Simulation summary

Hg4GeS6 (space group Cc) / r2SCAN+rVV10 / energy spacing of the two uppermost valence bands: 0.01 eV
tetragonal K2 O12 P4 Sr1 (space group I$\bar{4}$) / DFT (r2SCAN) / energy spacing of the two uppermost valence bands: 0.01 eV
monoclinic Al1 F4 Tl1 (space group C2/c) / DFT (r2SCAN) / energy spacing of the two uppermost valence bands: 0.00 eV
RaLa2PdO5 (space group P4/mbm) / DFT (r2SCAN) / energy spacing of the two uppermost valence bands: 0.00 eV
Tl2SeS2 (space group Cmc21) / r2SCAN+rVV10 / energy spacing of the two uppermost valence bands: 0.00 eV
orthorhombic Ga1 S5 Sr2 Y1 (space group Cmc2$_1$) / DFT (r2SCAN) / energy spacing of the two uppermost valence bands: 0.00 eV
triclinic N2 O5 Zr4 (space group P1) / DFT (r2SCAN) / energy spacing of the two uppermost valence bands: 0.14 eV
CsAgBaBr4 (space group P21/m) / r2SCAN+rVV10 / energy spacing of the two uppermost valence bands: 0.00 eV
orthorhombic C1 Ca1 N2 (space group Pnma) / DFT (r2SCAN) / energy spacing of the two uppermost valence bands: 0.00 eV
tetragonal Ga1 O2 Rb1 (space group I$\bar{4}$2d) / DFT (r2SCAN) / energy spacing of the two uppermost valence bands: 0.00 eV
monoclinic Li3 O6 Sb1 Zn2 (space group C2/m) / DFT (r2SCAN) / energy spacing of the two uppermost valence bands: 0.02 eV
tetragonal Al1 Cl4 F1 K2 (space group P4/mmm) / r2SCAN+rVV10 / energy spacing of the two uppermost valence bands: 0.43 eV
rhombohedral Bi1 Mg1 O3 (space group R$\bar{3}$) / DFT (r2SCAN) / energy spacing of the two uppermost valence bands: 1.18 eV
monoclinic Cs1 Te4 (space group P2$_1$/c) / r2SCAN+rVV10 / energy spacing of the two uppermost valence bands: 0.44 eV
monoclinic C$_{12}$H$_{22}$F$_3$OP (space group Cc) / r2SCAN+rVV10 / energy spacing of the two uppermost valence bands: 0.00 eV
lucabindiite (KAs$_4$O$_6$Cl) / r2SCAN+rVV10 / energy spacing of the two uppermost valence bands: 0.18 eV
monoclinic Cs2 Hg1 I4 (space group P2$_1$/m) / r2SCAN+rVV10 / energy spacing of the two uppermost valence bands: 0.00 eV
NaSrBiSe3 (space group P21/m) / r2SCAN+rVV10 / energy spacing of the two uppermost valence bands: 0.11 eV
monoclinic K1 Lu1 S4 Si1 (space group P2$_1$) / DFT (r2SCAN) / energy spacing of the two uppermost valence bands: 0.01 eV
cubic Bi1 Ca3 P1 (space group Pm$\bar{3}$m) / r2SCAN+rVV10 / energy spacing of the two uppermost valence bands: 0.00 eV
monoclinic C$_{12}$H$_{16}$N$_6$O$_2$ (space group C2/c) / r2SCAN+rVV10 / energy spacing of the two uppermost valence bands: 0.00 eV
monoclinic Ba2 Te4 Ti1 (space group P2$_1$/m) / r2SCAN+rVV10 / energy spacing of the two uppermost valence bands: 0.00 eV
hexagonal Ga1 In1 O5 Zn2 (space group P6$_3$/mmc) / DFT (r2SCAN) / energy spacing of the two uppermost valence bands: 0.00 eV
monoclinic Bi2 O2 S1 (space group C2/c) / DFT (r2SCAN) / energy spacing of the two uppermost valence bands: 0.31 eV